Calculated properties

compound & symmetry & case & method & remark & result & lab value \\
\hline
Ga2Te2S3 & C2/m, No. 12 & - & HSE06+D3 & doubtful & harmonic mean of the directional hole effective masses 0.234 mₑ & - \\
BaNa2HfSe4 & I-42m & - & DFT (PBEsol) & - & harmonic mean of the directional hole effective masses 0.915 mₑ & - \\
Cs2CeCl6 & Fm-3m, No. 225 & - & DFT-LDA & doubtful & harmonic mean of the directional hole effective masses 2.137 mₑ & - \\
CO2 & P42/mnm & - & DFT-LDA & doubtful & harmonic mean of the directional hole effective masses 1.971 mₑ & - \\
ordered Sr0.5Ca0.5F2 & P4/mmm, No. 123 & -1% equibiaxial strain in (001) & DFT (PBEsol) & doubtful & harmonic mean of the directional hole effective masses 2.256 mₑ & - \\
CaAl2ZrO6 & R3, No. 146 & - & r2SCAN meta-GGA & - & harmonic mean of the directional hole effective masses 1.778 mₑ & - \\
Mg5ZnSe3Te3 & P3m1, No. 156 & +1.5% (11-20) biaxial strain, out-of-plane dimension fixed & DFT (PBEsol) & - & harmonic mean of the directional hole effective masses 0.375 mₑ; energy difference ΔE with respect to the unstrained lattice 3.690 meV/atom; mean in-plane stress σ_∥ (positive = tensile) 1.370 GPa & - \\
BaLa2FeO6 & R-3, No. 148 & - & rSCAN & doubtful & harmonic mean of the directional hole effective masses 6.205 mₑ & - \\
TlAgPtF6 & P312, No. 149 & - & TASK & doubtful & harmonic mean of the directional hole effective masses 7.754 mₑ & - \\
Mg2Pb3S3Se2 & Imm2, No. 44 & +2% equibiaxial strain in (001) & DFT (PBEsol) & - & harmonic mean of the directional hole effective masses 0.273 mₑ; energy difference ΔE with respect to the unstrained lattice 6.263 meV/atom; mean in-plane stress σ_∥ (positive = tensile) 2.101 GPa & - \\
CsSnSb & P63mc, No. 186 & - & TPSS & - & harmonic mean of the directional hole effective masses 0.245 mₑ & - \\
Sc2Ga4AlInO12 & C2, No. 5 & uniaxial [100] strain of -1% & GLLB-SC & doubtful: the differences between the cells may be largely numerical noise or rounding & harmonic mean of the directional hole effective masses 2.906 mₑ & - \\
C4H3RuO4P & Cc, No. 9 & - & r2SCAN+rVV10 & doubtful & harmonic mean of the directional hole effective masses 6.527 mₑ & - \\
In5GaAlN7 & R3m, No. 160 & uniaxial [0001] strain of -1.5% & DFT (PBEsol) & doubtful & harmonic mean of the directional hole effective masses 0.660 mₑ & - \\
Ag2HgSiSTe3 & Cm, No. 8 & - & mBJ & doubtful & harmonic mean of the directional hole effective masses 0.332 mₑ & - \\
Rb2TaNbO6 & Imm2 & +1.12% shear strain between [010] and [100] & WC & doubtful & harmonic mean of the directional hole effective masses 1.583 mₑ & - \\
NiSeO3 & Pnma, No. 62 & - & HSE06 hybrid DFT & not the ground state & harmonic mean of the directional hole effective masses 2.603 mₑ; largest single-site spin moment (m_max) 1.770 Bohr magnetons & ordered moment 2.11 μB (perovskite, for Ni, 2.3 K, neutron powder diffraction) \\
Nb4Ir4Ga2BiSb & I-4 & +2.25% shear strain between [110] and [001] & DFT (PBEsol) & - & harmonic mean of the directional hole effective masses 0.403 mₑ; energy difference ΔE with respect to the unstrained lattice 2.323 meV/atom; shear stress 1.745 GPa & - \\
Pb2Zn3Se5 & R3m & at 3 GPa & DFT (PBEsol) & - & harmonic mean of the directional hole effective masses 0.428 mₑ & - \\
Mg2MoO5 & C2, No. 5 & - & DFT (PBEsol) & - & harmonic mean of the directional hole effective masses 2.611 mₑ & - \\
CuAgSbO3 & Pc, No. 7 & - & DFT (PBEsol) & doubtful & harmonic mean of the directional hole effective masses 2.888 mₑ & - \\
C17H10N5O8Se4 & P-1 & on the lattice of C17H10N5O8S4 & r2SCAN+D3(BJ) & - & harmonic mean of the directional hole effective masses 2.070 mₑ; Voigt–Reuss–Hill shear modulus 6.59 GPa; VRH-averaged elastic modulus E 17.58 GPa; VRH Poisson's ratio 0.333 & - \\
In3Al2B3P8 & P222, No. 16 & -1% equibiaxial strain in (010) & DFT-LDA & - & harmonic mean of the directional hole effective masses 0.240 mₑ & - \\
MoSeTe & Cm, No. 8 & - & r2SCAN meta-GGA & - & harmonic mean of the directional hole effective masses 1.180 mₑ & - \\
NaCdF3 & Pm-3m, No. 221 & - & DFT (PBEsol) & doubtful & harmonic mean of the directional hole effective masses 0.980 mₑ & - \\
NaBa2Sr2B3N6 & Fmmm, No. 69 & - & revTPSS & - & harmonic mean of the directional hole effective masses 0.781 mₑ & - \\
CBrAs & R3m, No. 160 & -1.5% equibiaxial strain in (0001) & rVV10 & - & harmonic mean of the directional hole effective masses 0.863 mₑ; energy difference ΔE with respect to the unstrained lattice 0.935 meV/atom; mean in-plane stress σ_∥ (positive = tensile) -0.368 GPa & - \\
Al2TeO6 & P-31m & +3% biaxial strain in the (11-20) plane & SCAN & doubtful & harmonic mean of the directional hole effective masses 0.913 mₑ & - \\
trirutile MgTa2O6 & - & -3% equibiaxial strain in (001) & SCAN+rVV10 & - & harmonic mean of the directional hole effective masses 1.748 mₑ & - \\
Ga2Si2S7 & C2/m, No. 12 & - & SCAN & doubtful & harmonic mean of the directional hole effective masses 1.599 mₑ & - \\
Zn6S5Te & C2, No. 5 & - & r2SCAN meta-GGA & - & harmonic mean of the directional hole effective masses 0.398 mₑ & - \\
C8H14O4 & P1, No. 1 & pressurized to 1 GPa & SOGGA11 & doubtful & harmonic mean of the directional hole effective masses 5.448 mₑ & - \\